First-principles data

We ran PBEsol on ScTiAg₄ [P4/mmm] and found that its formation energy per atom is -0.2 eV/atom. When Sr₄Al₅Sn [Amm2] (same cell size and shape as Sr₄Al₅Ga) is calculated with r2SCAN, the Debye temperature derived from elastic moduli is 303.5 K. We ran PBEsol on TaPt₂Ni [I4/mmm] (+3% [001] uniaxial strain) and found that its atomic volume is 14 Å³/atom. When holmium polonide [I4/mmm] (ε_biax = +3% in the (001) plane) is calculated with LDA, the density of states N(E) averaged over approximately E_F ± 0.4 eV is 5.040 states/eV per atom and the highest spin magnetic moment among all atomic sites is 3.297 Bohr magnetons.